First-principles data

Crystal, Space group, Functional, Result
triclinic (NH4)2Si(NH3)S3·2NH3, #2, r2SCAN+rVV10, d_NN(N–H) 1.02 Å; d_NN(Si–N) 1.88 Å; d_NN(Si–S) 2.06 Å
orthorhombic Pt7Co2, #69, r²SCAN, d_NN(Co–Pt) 2.64 Å; nearest-neighbour spacing d(Pt–Pt) 2.69 Å
rhombohedral Yb4Ra3O9, #155, r²SCAN, d_NN(Yb–O) 2.17 Å; d_NN(Ra–O) 2.80 Å
MgTiRhZn, P4mm, r²SCAN, d_NN(Ti–Rh) 2.56 Å; d_NN(Ti–Zn) 2.73 Å; d_NN(Mg–Zn) 2.83 Å
triclinic C12H21CuN2Si, #2, r2SCAN+rVV10, d_NN(H–C) 1.08 Å; nearest-neighbour spacing d(C–C) 1.39 Å; d_NN(N–C) 1.40 Å; d_NN(N–Si) 1.69 Å; d_NN(N–Cu) 1.84 Å
orthorhombic CuDyEuS3, #62, r²SCAN, d_NN(Cu–S) 2.31 Å; d_NN(Dy–S) 2.71 Å; d_NN(Eu–S) 2.96 Å
Ag6PdF8, P-31m, r²SCAN, d_NN(Pd–F) 2.18 Å; d_NN(Ag–F) 2.46 Å
rhombohedral Ni2LiAtO6, #146, r2SCAN+U, d_NN(At–O) 2.01 Å; d_NN(Li–O) 2.02 Å; d_NN(Ni–O) 2.03 Å